Simulation summary

Task: estimate the r2SCAN+rVV10 result for the point defect Ru_i in galena (PbS) (Fm-3m, No. 225).
Answer: distance from the Ru atom to its nearest neighbour, S (charge +3) 2.38 Å